ZrIBr (space group No. 8), temperature: 900, bands: hse06
functional: Boltzmann transport with scattering in proportion to the density of states (r2SCAN's bands fitted to HSE06's, with spin-orbit coupling)
Seebeck coefficient without doping at 900 K, with scattering in proportion to the density of states: 325 μV/K

BiTlS4 (space group No. 73), temperature: 900, bands: hse06
functional: Boltzmann transport with scattering in proportion to the density of states (r2SCAN's bands fitted to HSE06's, with spin-orbit coupling)
Seebeck coefficient without doping at 900 K, with scattering in proportion to the density of states: 284 μV/K

Bi2Au3La3Sb2 (space group No. 199), temperature: 900, bands: hse06
functional: Boltzmann transport with scattering in proportion to the density of states (r2SCAN's bands fitted to HSE06's, without spin-orbit coupling)
Seebeck coefficient without doping at 900 K, with scattering in proportion to the density of states: -456 μV/K